{"compound": "InAlP2", "space_group": "P3m1", "method": "GW (G0W0@PBE)", "computed direct band gap [eV]": 2.413, "measured": "Al0.5In0.5P (alloy, F-43m): smallest direct gap = 2.61 eV (film, 6e+17 carriers per cm³, p-type cladding layer in laser structure, photoreflectance)"}
{"compound": "HfZr2TiN4", "space_group": "P4/mmm", "method": "PBEsol", "computed bandgap [eV]": 0.00}